Computed values

[r²SCAN] Ni3Ge [P63/mmc], (30-31) surface, no spin: surface energy = 1.91 J/m2
[r2SCAN+rVV10] KAlO2 [Pbca], (102) surface: surface energy = 1.34 J/m2
[GGA-PBEsol] (001) Al10 Co1 Ga2 Sc2 surface [P4/mmm], non-spin-polarized: surface energy = 1.10 J/m2
[GGA-PBEsol] (311) In1 Ni1 Sc2 surface [Fm-3m], non-spin-polarized (remark: perhaps lowered by a distortion): surface energy = 1.20 J/m2